## MoF₃* on the Si-terminated hexagonal MoSi₂(101̄1) surface
rev-vdW-DF2 results
remark: the surface itself rearranges; a bond is so stretched that an adsorbate may be little more than its pieces; some starts fell apart, so it may be short-lived
nearest-neighbour Mo_ads–Si_surf distance: 2.38 Å
nearest-neighbour distance from adsorbate Mo to surface Mo: 2.53 Å
nearest-neighbour F_ads–Si_surf distance: 1.67 Å
longest Mo–F bond in the adsorbed species: 2.53 Å